tetragonal B$_2$CuPt$_2$ (I4/mmm) by r2SCAN meta-GGA → DOS at the Fermi level 0.18 per eV per atom